DFT results

Calculations on the (010) surface of CuGaSSe (Cc) (3.8 Å film) with SevenNet-0 (machine-learned potential) yield a surface energy per unit area of 0.3 J/m2.
With PBE, we obtain for NiFePdCo (No. 157) a density of states N(E) averaged over approximately EF ± 0.4 eV of 1.034 states/eV per atom, a spin polarization near the Fermi level of -67.16 %, a largest atomic spin magnetic moment of 2.930 μB and an E_mix (ref. NiFe₂Co and NiPd₂Co, both P6̄m2) of -31.00 meV atom⁻¹.